compound & space group & case & functional & remark & volume [Å³/atom] \\
\hline
ordered Ga$_{0.5}$Al$_{0.5}$As$_{0.5}$Sb$_{0.5}$ & P3m1 & -1.2% biaxial strain in the (0001) plane & GGA-PBEsol & - & 25.1 \\
Ta$_{2}$WO$_{8}$ & Cm & - & SevenNet-0 (machine-learned potential) & doubtful & 14.3 \\
PbLa2SnO6 & R3 & - & GGA-PBEsol & - & 16.0 \\
CsNa$_{2}$Bi & Pmmn & -1% uniaxial strain along [010] & HSE12s & - & 40.7 \\
V$_{4}$GaC$_{2}$P & P$\bar{6}$m2 & - & r2SCAN+D3(BJ)-ATM & - & 11.3 \\
Sc$_{2}$SnSe$_{4}$ & C2/m & - & HISS & - & 26.5 \\
Na$_{2}$ScO$_{6}$Cl & R$\bar{3}$ & - & sX-LDA & - & 9.4 \\
SrPbCdO$_{2}$ICl & Cm & - & GGA-PBEsol & - & 23.6 \\